r2SCAN with spin–orbit coupling run on ZrPdSn [F-43m], holes (remark: The undoped crystal's own electrons and holes change the coefficient by 10 μV/K or more up to 10¹⁹ per cm³ at 600 K and up to 10²⁰ at 900 K, and the second set's often at heavier doping and lower temperature too. Those values, of which some even have their sign reversed, hang on the gap, and on giving electrons and holes the same relaxation time. HSE06 gives these bands a gap of 0.63 eV) finished: 900 K Seebeck coefficient when doped to 1e+18 carriers per cubic centimeter = -66 uV/K, 900 K Seebeck coefficient when doped to 1e+19 carriers per cubic centimeter = 117 uV/K, 900 K Seebeck coefficient when doped to 1e+20 carriers per cubic centimeter = 318 uV/K, 900 K Seebeck coefficient when doped to 1e+21 carriers per cubic centimeter = 153 uV/K
r2SCAN with spin–orbit coupling run on Zr₂Ni₂GaSb [I-42d, no. 122], n-type carriers (remark: The undoped crystal's own electrons and holes change the coefficient by 10 μV/K or more up to 10¹⁸ per cm³ at 600 K and up to 10¹⁹ at 900 K, and the second set's often at heavier doping and lower temperature too. Those values hang on the gap, and on giving electrons and holes the same relaxation time. HSE06 gives these bands a gap of 0.71 eV) finished: 900 K Seebeck coefficient when doped to 1e+18 carriers per cubic centimeter = -286 uV/K, 900 K Seebeck coefficient when doped to 1e+19 carriers per cubic centimeter = -388 uV/K, 900 K Seebeck coefficient when doped to 1e+20 carriers per cubic centimeter = -315 uV/K, 900 K Seebeck coefficient when doped to 1e+21 carriers per cubic centimeter = -137 uV/K